Calculated properties

HfSSe (Pm) | PBE+D3(BJ) | shortest Se–X distance (X in the first shell): 2.649 angstrom | first-shell Se bond distance (max.): 2.673 angstrom
Hf2Sn2S7Se (Cm) | DFT (PBEsol) | shortest Se–X distance (X in the first shell): 2.669 angstrom | first-shell Se bond distance (max.): 2.709 angstrom